mercury lead telluride (HgPbTe2) in P4/mmm, No. 123 by DFT-PBEsol -> incompressibility 47 GPa
strontium rhodium tin antimonide (Sr2Rh4Sn3Sb) in P-4m2, No. 115, neutral Sn vacancy defect (4-fold site), supercell size: 30 atoms by DFT-PBEsol -> DOS within ~0.4 eV of E_F 0.585 states/eV per atom
In2PAs in R3m, No. 160, substitutional S impurity at the P site (site 1 of 4), 1 out of 12 by hybrid DFT (HSE06) (remark: doubtful: it includes the strain energy of another functional's geometry) -> ΔE_sub 0.3 eV
Nb5MoC3N3 in P3m1, No. 156, neutral N vacancy defect (site 3 of 3), supercell size: 48 atoms by hybrid DFT (HSE06) -> DOS within ~0.4 eV of E_F 0.296 states/eV per atom